Computed values

We ran HSE on orthorhombic Si2H2Te (space group Cmcm, no. 63) and found that its calculated direct band gap is 0.95 eV.
When rhombohedral RbBF4 (space group R3m, no. 160) is calculated with r²SCAN, the calculated direct band gap is 8.93 eV.
We ran HSE on monoclinic radium titanium oxide (Ra2TiO4) (space group P21/c, no. 14) and found that its calculated direct band gap is 5.42 eV and its density ρ is 7.04 g/cm³.
We ran HSE on orthorhombic TaOCl3 (space group Immm, no. 71) and found that its calculated direct band gap is 4.21 eV.
We ran HSE on tetragonal Sr3ScSbSe3 (space group P4/mmm, no. 123) and found that its calculated direct band gap is 0.51 eV.
We ran HSE on monoclinic mercury vanadium oxide (HgV2O6) (space group C2/m, no. 12) and found that its calculated direct band gap is 3.97 eV.
We ran HSE on tetragonal vanadium rhenium oxide (VReO6) (space group P4mm, no. 99) and found that its calculated direct band gap is 0.74 eV.
When orthorhombic copper fluoride (CuF2) (space group Pbca, no. 61) is calculated with r²SCAN, the calculated direct band gap is 1.80 eV.
We ran HSE on orthorhombic In5As3S3 (space group Pmm2, no. 25) and found that its calculated direct band gap is 0.97 eV, its density ρ is 4.69 g/cm³ and its E_compound − E_competing phases is 28 meV per atom.
When trigonal holmium copper tin chloride (HoCuSnCl6) (space group P3, no. 143) is calculated with HSE (remark: 4f levels left out), the calculated direct band gap is 4.03 eV.
When triclinic mercury chromium fluoride (HgCrF8) (space group P-1, no. 2) is calculated with HSE, the calculated direct band gap is 0.75 eV.
We ran HSE on orthorhombic BiSbO2I2 (space group Pmma, no. 51) and found that its calculated direct band gap is 2.48 eV.